When Y3ZrN4 (space group Cmmm) (start: r²SCAN) is calculated with G0W0@r²SCAN (remark: a lower bound), the hot-hole lifetime at 2 eV (G0W0) is 32.9 fs and the hole λ_inel (2 eV, G₀W₀) is 12.0 nm.